Within hybrid DFT (HSE06), a near-interfacial C DB (three back bonds to Si) with added H in model 2 of a stack of SiO2 on {0001}-oriented 4H-SiC (1.0 Å into the 4H-SiC from its (000-1) carbon-face interface with SiO2 (interface 2)) (remark: one site in one model; a lower structure may be missing; this method missed its lab check) is found to have a binding energy (positive if bound) relative to interstitial H 7.2 Å into the 4H-SiC (Fermi level at the VBM of 4H-SiC) of 2.64 eV, a binding energy (positive if bound) relative to interstitial H 7.2 Å into the 4H-SiC (Fermi level at mid-gap of 4H-SiC) of 4.21 eV and a binding energy (positive if bound) relative to interstitial H 7.2 Å into the 4H-SiC (Fermi level at the CBM of 4H-SiC) of 1.71 eV.